Formula	Case	Theory	Remark	Result
freestanding (112)-oriented tetragonal HfO2 (P42/nmc) thin film with a thickness of 8 cation layers	hkl for a 3.6 × 3.6 × 5.2 Å cell, adsorbate-free, in-plane cell optimized, areas quoted as cleaved	r2SCAN+rVV10	not checked against measurements; the film left that phase as it relaxed, and what it became depends on the search	mean bond length of O bound to 2 cations (at the surface) 2.00 Å; mean Bader charge of O bound to 2 cations (at the surface) -1.24 e; mean bond length of O bound to 3 cations (at the surface) 2.11 Å; mean Bader charge of O bound to 3 cations (at the surface) -1.30 e
a free-standing (010) film of 8 cation layers cut from polar orthorhombic (Pca21) ZrO2	polar axis c, in-plane lattice relaxed, with areas as cut, bare	r2SCAN+rVV10	not checked against measurements	mean bond length of O bound to 2 cations (at the surface) 1.99 Å; mean Bader charge of O bound to 2 cations (at the surface) -1.22 e; mean bond length of O bound to 4 cations (at the surface) 2.24 Å; mean Bader charge of O bound to 4 cations (at the surface) -1.38 e
a free-standing (001) film of 2 cation layers cut from polar orthorhombic (Pca21) Hf0.5Zr0.5O2	polar axis c, Hf and Zr in alternate planes, 1×2 cell, with 1 × (O²⁻ added on the positive face and O²⁻ taken off on the negative face) per 53 Å² cell, faces named by its polarization as cut	r2SCAN+rVV10	not checked against measurements; the film left that phase as it relaxed, and what it became depends on the search	mean bond length of O bound to 2 cations (at the polarization's negative face) 1.96 Å; mean Bader charge of O bound to 2 cations (at the polarization's negative face) -1.21 e; mean bond length of O bound to 4 cations (at the polarization's negative face) 2.21 Å; mean Bader charge of O bound to 4 cations (at the polarization's negative face) -1.37 e